With SevenNet-l3i5+D3(BJ) (machine-learned potential), we obtain for La3BiSe3 (C2/m) a lowest zone-centre optic mode frequency (negative when imaginary) of 21.39 cm⁻¹.
With PET-OMAD-S (machine-learned potential), we obtain for RuAl2 (I4/mmm) (+2.25% uniaxial strain along [001]) (remark: without LO-TO splitting) a maximum zone-center phonon frequency (no LO-TO splitting) of 413 cm⁻¹.